DFT (r2SCAN) run on Ni substituting for Cu at the (211) twin boundary in θ-CuAl2, substituting for Cu 0.5 Å from the boundary plane, one solute atom per 0.74 nm² (remark: not checked against measurements) finished: E_seg relative to a substitutional site in bulk CuAl2 (negative if bound) = -0.07 eV
DFT (r2SCAN) run on P substituting for Al at the coincidence interface of Al-terminated θ-CuAl2(001) with Ta-terminated WC-type TaN(0001), one solute atom per 1.08 nm², matched at 3:15 surface cells, rotated by 15°, TaN strained by 0.1% and -3.7% (remark: not checked against measurements; an idealized interface, with no sites tried inside the TaN) finished: energy change on moving the solute from a substitutional site in bulk CuAl2 to the most stable segregation site = -0.82 eV